- Hg2CdS3 (Cc): DFT-r2SCAN hole mass (harmonic mean over directions) 0.121 m_e, median energy of the optical transitions 3.932 eV
- C12H12S4 (P2_1/c): DFT (LDA) hole mass (harmonic mean over directions) 0.688 m_e
- ZnCdMg2O4 (P3m1), -1.2% biaxial strain in the (0001) plane: rSCAN hole mass (harmonic mean over directions) 1.093 m_e
- Pb3Cd2S5 (C2/m): N12 hole mass (harmonic mean over directions) 0.325 m_e
- As2SSe2 (R-3m), -1.2% uniaxial strain along [11-20]: rev-vdW-DF2 hole mass (harmonic mean over directions) 0.218 m_e, energy relative to the unstrained cell 1.039 meV/atom, uniaxial stress, positive in tension -1.233 GPa
- K2PdHg2Cl8 (C2/m): DFT-PBEsol hole mass (harmonic mean over directions) 2.579 m_e
- ZrAg2MgSe4 (I-4), +3.6% biaxial strain in the (001) plane, other dimensions held: AM05 hole mass (harmonic mean over directions) 1.146 m_e
- WSnO4 (Pnna): DFT-r2SCAN hole mass (harmonic mean over directions) 1.825 m_e
- Ga3Ca3Si2SbO14 (P321), +3% biaxial strain in the (0001) plane: DFT-PBEsol (remark: doubtful) hole mass (harmonic mean over directions) 3.179 m_e
- SnBr2 (stannous bromide) (Pnma): r2SCAN+rVV10 (remark: doubtful) hole mass (harmonic mean over directions) 0.826 m_e
- Nb2O5 (niobia) (P-1): r2SCAN+D3(BJ) hole mass (harmonic mean over directions) 2.607 m_e
- CdPb4Se5 (R-3m): DFT-r2SCAN hole mass (harmonic mean over directions) 0.224 m_e
- Cs2AuBi (Cmcm), +3% biaxial strain in the (100) plane: GAM (remark: doubtful) hole mass (harmonic mean over directions) 1.143 m_e
- KAlTe2 (Immm): AM05 hole mass (harmonic mean over directions) 0.777 m_e
- CsKLaBiS4 (P2/m), on the lattice of CsKLaBiSe4: r2SCAN+D3(BJ) (remark: doubtful) hole mass (harmonic mean over directions) 0.929 m_e
- C16H8Br2N2O2 (P21/c): DFT (LDA) hole mass (harmonic mean over directions) 5.187 m_e